First-principles data

cubic Cs1 Ge1 (space group P-43n, cubic) by r2SCAN → magnetization M 0.0 μ_B/atom